Compound	Space group	Case	Method	Remark	Result
TiO2:La (rutile, 2 La_Ti + 1 V_O in 8 f.u.)	-	energetically preferred among sampled configurations, (110) thin film coherent with SnO2, P1 structure, axes a ≤ b of the rutile parent cell	PBEsol on r2SCAN+rVV10 geometries	not checked against measurements; the rutile cell is probably only metastable; the rutile cell is partly reconstructed; for one orientation of the dopants	mean Born effective charge of O along a -2.42 e; mean Born effective charge of O along b -2.49 e; mean Born effective charge of O along c -2.72 e
hydroxylated α-quartz SiO2(0001) (9.7 geminal OH/nm²)	-	Cl atom (bonded to Mo; one of 4 alike) of intact adsorbed MoOCl4, adsorbate coverage of 0.70 per nm²	HSE06 ΔSCF on r2SCAN+rVV10 geometries	not checked against measurements	core-level Cl 2p3/2 binding-energy shift (relative to Cl bonded to Mo in gaseous MoOCl4) -0.87 eV
NiSi2	Fm-3m	free-standing 3.05 nm thick (110) film, 16 atomic layers	r²SCAN	not checked against measurements	excess energy over the bulk crystal (0 K) 0.065 eV/atom; excess energy per nominal surface area (0 K) 1.22 J/m²
single Pb atom on free-standing pristine h-BN monolayer	-	transition-state structure for through-plane migration across the sheet	r2SCAN+rVV10	-	deformation energy of the sheet 12.62 eV
bulk ZrF4	C2/c	etch reaction ZrF4(s) + 4 HCOOH(g) → Zr(HCOO)4(g) + 4 HF(g)	r2SCAN+rVV10	-	overall reaction energy per atom removed 3.32 eV
zinc-blende BP	F-43m	S on P's site, charge +1	PBEsol	-	on-site force constant of S (in any direction) 17.9 eV/Å²
Ge–O bond cleavage in GeH(GeH3)2–OH (germanium cluster model) by H3PO4 in aqueous solution	-	with 3 extra explicit water molecules and 1 M etchant, via a direct route with no adduct, other than the lowest route identified	ωB97M-V/SMD//B3LYP-D4	this method missed its lab check; rough, as a constrained structure stands in for a saddle	Gibbs energy barrier at 25 °C (largest rise from the reactants or any minimum reached first) 56.7 kJ/mol
amorphous organosilicate dielectric (SiCOH) containing one -CH3 group per silicon atom (simulated as Si22C22O33H66)	-	reaction Si-O + HBr → Si-Br + H-O of one molecule with one Si-O bond, attack at the Si of one SiO3C1 unit, 1.63 Å bond taken as typical, leaving O shared by 2 Si with a bridging angle of 130°	r2SCAN+rVV10	the glass is a bond-switching model	zero-point correction to the energy of the molecule beside the bond before it reacts (relative to the free gas and the empty glass) 0.05 eV; zero-point correction to the reaction energy (from the free gas and the empty glass) 0.13 eV
the first transition state in the aqueous cleavage of the Si-N bond of SiF3-NHSiH3 (a cluster model of silicon nitride) by OH⁻	-	3 further explicit waters, etchant at 1 mol/L, associative path; at this point: Si-O forms and H transfer	B3LYP-D4/C-PCM	-	Si-N distance (bond to the leaving group) 1.660 Å; magnitude of the imaginary frequency 62 cm-1; Si-O distance (forming bond) 2.869 Å; angle between the forming bond and the bond to the leaving group 79 degrees
isolated neutral Mo–Os atom pair	-	lowest electronic state obtained, classical binary collision, repulsive part of the potential only, energy in the centre-of-mass frame	scalar-relativistic MP2	not checked against measurements; less sure, as one determinant describes the pair poorly; far from CCSD(T), as second order isn't enough	momentum-transfer cross section (at 100 eV) 4.69 Å²; momentum-transfer cross section (at 300 eV) 3.24 Å²; momentum-transfer cross section (at 1000 eV) 1.95 Å²; momentum-transfer cross section (at 3000 eV) 1.09 Å²
Cu	Fm-3m	under a constant hydrostatic pressure of 8 GPa, in tension along [100], other stresses relaxed, stress and strain counted from the hydrostatic state	r²SCAN	past the first instability in r2SCAN	distance between the Cu-Cu neighbours that the load stretches most (at 25% tensile strain) 2.756 Å; distance between the Cu-Cu neighbours that the load stretches most (at 27.5% tensile strain) 2.788 Å; distance between the Cu-Cu neighbours that the load stretches most (at 30% tensile strain) 2.821 Å; distance between the Cu-Cu neighbours that the load stretches most (at 32.5% tensile strain) 2.855 Å; distance between the Cu-Cu neighbours that the load stretches most (at 35% tensile strain) 2.890 Å; distance between the Cu-Cu neighbours that the load stretches most (at 37.5% tensile strain) 2.924 Å
gaseous SnF3I	-	name: trifluoroiodotin	binary-encounter-Bethe (BEB) theory on Hartree-Fock orbitals with an ωB97M-V threshold	not checked against measurements	total electron-impact ionization cross section at 100 eV 9.65 Å²; total electron-impact ionization cross section at 200 eV 8.03 Å²; total electron-impact ionization cross section at 500 eV 4.95 Å²; total electron-impact ionization cross section at 1000 eV 3.07 Å²